First-principles data

crystal & system & theory & remark & E − 0.75 E(perovskite SrTiO3) − 0.25 E(perovskite NaNbO3) [meV per formula unit] \\
\hline
8-formula-unit SrTiO3 perovskite supercell with 2 Na substituted for Sr and 2 Nb for Ti & single quasirandom configuration, fully relaxed at zero pressure & HSE06 on r2SCAN+rVV10 geometries & not checked against measurements & 48.3 \\